Computed values

crystal; symmetry; case; method; ΔE vs. competing-phase mixture (PBEsol) [meV/atom]
FeB2; Pmmn, No. 59; compare: mixture; PBEsol against the same mixture relaxed again; -37